Crystal & Case & Method & Remark & Result \\
\hline
Si in the Mo Σ17 (530)[001] symmetric tilt GB (bcc) & solute concentration at the boundary of 1 atom/0.87 nm² & PBEsol & only its sign in r2SCAN was checked against measurements & free-surface minus interface segregation energy per solute atom (Rice-Wang, negative = embrittling), with the solute at its as-cleaved surface site -0.90 eV \\
C in hcp Ru at the symmetric tilt grain boundary with boundary plane (10-13) and rotation axis [1-210] & solute concentration at the boundary of 1 atom/0.67 nm² & PBEsol & only its sign in r2SCAN was checked against measurements & Rice-Wang change in cleavage work per impurity atom (negative when embrittling), impurity at its minimum-energy site on either cleaved surface -0.27 eV \\
fcc Cu Σ17(410)[001] STGB with a solute H atom & solute concentration at the boundary of 1 atom/0.79 nm² & RPBE & only its sign in r2SCAN was checked against measurements & Rice-Wang change in cleavage work per impurity atom (negative when embrittling), impurity at its minimum-energy site on either cleaved surface -0.37 eV \\